Calculations on Ba8Bi5Se in I-4 with r2SCAN+SOC yield a D(E) averaged from about 0.4 eV below to about 0.4 eV above EF of 0.473 states/eV per atom.

Calculations on S-site P (site 1 of 2) in La4PtS2Se in P2/m (sublattice concentration 1/8) with HSE06 hybrid DFT yield a substitutional energy of 1.11 eV.